Task: estimate the PET-OMat-S (machine-learned potential) result for InGaB₂P₄ (space group C2, monoclinic) (atomic ordering with C2 symmetry).
Answer: E_f -0.06 eV per atom

Task: estimate the HSE06+D3(BJ) result for Sn₃S₅Te (space group P3m1, trigonal).
Answer: calculated band-gap energy 0.00 eV

Q: What does EAM (force field) give for Ag6Co (space group R-3)?
A: The stiffness matrix element C44 is 32.10 GPa, the Poisson's ratio ν_H in the Hill approximation is 0.353, the aggregate compressional wave velocity V_P is 4.000 km/s, the polycrystalline shear wave velocity is 1.904 km/s and the Debye temperature derived from elastic moduli is 251.7 K.

Task: estimate the PET-OMAD-S (machine-learned potential) result for In3Ga3P2As4 (space group P3m1) (+0.8% biaxial strain in the (11-20) plane).
Answer: E_strain 1.204 meV atom⁻¹ and average in-plane stress (σ_xx + σ_yy)/2 (tensile > 0) 0.963 GPa

Task: estimate the GGA-PBEsol result for L10 MnGa (space group P4/mmm) (+3% uniaxial strain along [110]) (remark: not the ground state).
Answer: near-Fermi-level density of states (DOS, window half-width ≈ 0.4 eV) 1.274 states/eV per atom, largest atomic spin magnetic moment 2.252 Bohr magnetons, E_strain -5.909 meV atom⁻¹ and uniaxial stress (tension positive) 0.150 GPa

Q: What does SevenNet-l3i5 (machine-learned potential) give for TiCo₃Pt₅ (space group Imm2, orthorhombic) (remark: without LO-TO splitting)?
A: The top zone-centre optical mode is 236 cm-1.

Q: What does PET-OMat-S (machine-learned potential) give for FePt2Cd (space group P4/mmm)?
A: The polycrystalline shear modulus in the Voigt-Reuss-Hill approximation is 55.81 GPa, the E_Hill is 149.4 GPa, the stiffness matrix element C11 is 227.6 GPa, the stiffness matrix element C12 is 89.16 GPa, the stiffness matrix element C13 is 134.2 GPa and the stiffness matrix element C33 is 224.3 GPa.

Task: estimate the PBEsol+SOC result for FeIrNi₆ (space group P4/mmm, tetragonal).
Answer: net spin moment 0.83 μB/atom

Q: What does r2SCAN meta-GGA give for Co₆Ag (space group C2/m, monoclinic)?
A: The net spin moment is 1.58 μB/atom.

Q: What does r2SCAN meta-GGA give for Cu2CaSiSSe3 (space group Cm)?
A: The E_f is -0.86 eV per atom.

Task: estimate the MACE-MPA-0 (machine-learned potential) result for Pd₂AuTl (space group P4₂/mmc, tetragonal) (P = 4 GPa).
Answer: volume 17.4 Å³ per atom

Task: estimate the r2SCAN meta-GGA result for InGa₄P₃Sb₂ (space group Imm2, orthorhombic) ([001] axis strained uniaxially by +1.6%).
Answer: volume 24.7 Å³ per atom

Q: What does vdW-DF2 give for K2MoF6 (space group P-3m1)?
A: The net spin moment is 0.22 μB/atom.

Q: What does GGA-PBEsol give for Mg₃Y₃Au₂Cu (space group P6̄2m, hexagonal) (ε_biax = -1.2% in the (112̄0) plane)?
A: The near-Fermi-level density of states (DOS, window half-width ≈ 0.2 eV) is 0.773 states/eV per atom, the E_strain is 1.981 meV atom⁻¹ and the average in-plane stress (σ_xx + σ_yy)/2 (tensile > 0) is -1.281 GPa.

Task: estimate the GGA-PBEsol result for Mg₆Te₅Se (space group C2/m, monoclinic) ([010] axis strained uniaxially by -2.4%).
Answer: hole effective mass m_h* harmonically averaged over directions 0.302 m₀, E_strain 3.918 meV atom⁻¹ and uniaxial stress (tension positive) -2.123 GPa

Q: What does HSEsol give for IrRuNi4Al6 (space group I4mm)?
A: The volume is 12.1 Å³ per atom.

Task: estimate the r²SCAN-L result for B2 CoAl.
Answer: volume 11.3 Å³ per atom

Task: estimate the r2SCAN meta-GGA result for Sc3GaO (space group Pm-3m).
Answer: E_f -1.66 eV per atom

Q: What does HSE06 hybrid DFT give for HfAl₈ (space group I4/mmm, tetragonal)?
A: The lowest zone-center optical phonon frequency (negative if imaginary) is 120.3 cm-1.

Q: What does MGGAC give for Mo₆SnPb (space group Pm3̄, cubic) (ε_biax = +1.5% in the (001) plane)?
A: The calculated band-gap energy is 0.00 eV.

Q: What does r2SCAN meta-GGA give for NiPt₃Si₈ (space group Pm3̄m, cubic) (ε_biax = +1.2% in the (110) plane)?
A: The volume is 15.4 Å³ per atom.

Q: What does HSE12+SOC give for Mg₃LaSc₂ (space group P4/mmm, tetragonal)?
A: The calculated band-gap energy is 0.00 eV.

Task: estimate the r2SCAN meta-GGA result for Sc₄Si₃GeO₁₄ (space group R3̄m, rhombohedral).
Answer: calculated E_g^dir 4.263 eV

Task: estimate the SevenNet-l3i5 (machine-learned potential) result for PbCd2SnSe4 (space group Pmmm).
Answer: lowest zone-center optical phonon frequency (negative if imaginary) -34.77 cm-1

Task: estimate the MS-B86bl result for Ba4Pd (space group Pm-3m).
Answer: E_f -0.23 eV per atom

Q: What does r2SCAN meta-GGA give for Ca₂TaO₃ (space group Immm, orthorhombic) (P = 16 GPa)?
A: The d_max from Ca to its first coordination shell is 2.296 angstrom and the volumetric strain is -7.800 %.

Task: estimate the r²SCAN+rVV10 result for As2NbTe3 (space group P-3m1).
Answer: near-Fermi-level density of states (DOS, window half-width ≈ 0.4 eV) 0.474 states/eV per atom

Q: What does r2SCAN meta-GGA give for Sn₅Se₄ (space group I4/m, tetragonal)?
A: The near-Fermi-level density of states (DOS, window half-width ≈ 0.2 eV) is 0.463 states/eV per atom.

Q: What does PBEsol+DMFT give for ZrNi₂As₂ (space group I4/mmm, tetragonal)?
A: The largest persistent d-electron local moment in the paramagnet is 0.048 Bohr magnetons, the maximum equal-time d-shell moment is 0.964 Bohr magnetons and the quasiparticle mass enhancement factor m*/m_b is 1.152.

Q: What does HSE06 hybrid DFT give for TaMoCo₅Pt (space group Amm2, orthorhombic)?
A: The net spin moment is 0.80 μB/atom.

Task: estimate the WC result for FeSO₄ (space group C2/c, monoclinic) (remark: doubtful: it includes the strain energy of another functional's geometry).
Answer: E_f -1.16 eV per atom
Experiment gives FeSO4 (phase not stated) a formation enthalpy of -928.4 kJ/mol (298 K).

Q: What does DFT-LDA give for CuSn₂O₃ (space group P4mm, tetragonal) (remark: doubtful: it includes the strain energy of another functional's geometry)?
A: The E_f is -1.26 eV per atom.